{"compound": "BaBi2O6", "space_group": "#162", "method": "HSE06", "theoretical smallest direct band-gap energy Eg,dir [eV]": 2.86, "theoretical Eg (with SOC) [eV]": 2.85, "experimental value": "optical gap = 2.6 eV (diffuse reflectance)"}
{"compound": "Fe3NiSi", "space_group": "#166", "method": "r2SCAN", "site magnetic moment (max.) [Bohr magnetons]": 2.94, "μ_0M_s [T]": 1.65, "magnitude of the spin polarisation P at the Fermi energy [%]": 35, "FM stabilisation energy against the most favourable competing order [meV per magnetic atom]": 31}
{"compound": "CaNbO3", "space_group": "#62", "method": "r2SCAN", "formation energy [eV/atom]": -3.06}
{"compound": "C14 Laves phase ScRe2", "method": "r2SCAN", "shear modulus μ [GPa]": 78, "Young's modulus E [GPa]": 210}